{"formula": "the aqueous equilibrium [Al(H2O)6]³⁺ + C7H4O3²⁻ ⇌ [Al(C7H4O3)(H2O)4]⁺ + 2 H2O", "case": "ligand, in any protonation state: salicylate", "xc": "DLPNO-CCSD(T)/CBS//B3LYP-D4 plus ωB97M-V/SMD solvation with no outer waters", "remark": "the same calculation in ωB97M-V/SMD missed its lab check; the method's mean absolute error on like measurements is 9.5 log units", "base-10 logarithm of the binding constant K at 25 °C": 35.1}